Computed values

Formula & Case & Method & Remark & Result \\
\hline
SiO2-covered Si3N4 & Si atom (bonded to 3 O at 1.65 to 1.70 Å and 1 Si at 2.36 Å; 1.3 Å from the defect's centre; 1.5 Å into the amorphous SiO2 from the interface) at an O vacancy (charge -2; 0.4 Å into the amorphous SiO2 from the interface) in a stack & PBEsol ΔSCF on HSE06 geometries & atoms' shifts narrowly missed their lab check; one small model of the interface; the carrier is trapped on other atoms nearby; the frozen core made Si's shifts 12% too large in test molecules & ΔE_B(Si 2p) relative to the same atom in the defect-free system -2.33 eV; initial-state Si 2p binding energy shift relative to the same atom in the defect-free structure -1.60 eV; final-state component of the Si 2p CLS vs. the same atom in the defect-free cell -0.73 eV \\
SiO2 on (111)-oriented Si & Si atom (bonded to 1 H at 1.47 Å and 3 O at 1.63 to 1.65 Å; 1.6 Å from the defect's centre; 2.6 Å into the amorphous SiO2 from the interface) at an O dangling bond (backed by one Si) (charge +1; 4.2 Å into the amorphous SiO2 from the interface) in a stack & r2SCAN ΔSCF on HSE06 geometries & atoms' shifts narrowly missed their lab check; one small model of the interface; atoms move off their sites; the defect has rebonded away from its first site; a final state kept from drawing electrons into an empty level; the frozen core made Si's shifts 12% too large in test molecules; not converged with the cell's size & ΔE_B(Si 2p) relative to the same atom in the defect-free system 1.64 eV \\
SiO2 on polar 4H-SiC surfaces & Si atom (bonded to 2 O at 1.59 to 1.92 Å and 2 C at 1.86 to 1.87 Å; 1.9 Å from the defect's centre; 0.6 Å into the 4H-SiC from the interface at the Si face (0001) of 4H-SiC) at a C vacancy (charge +2; 1.3 Å into the 4H-SiC from the interface at the Si face (0001) of 4H-SiC) in a stack & HSE06 ΔSCF & atoms' shifts narrowly missed their lab check; one small model of the interface; atoms move off their sites; the frozen core made Si's shifts 12% too large in test molecules & ΔE_B(Si 2p) relative to the same atom in the defect-free system 2.08 eV \\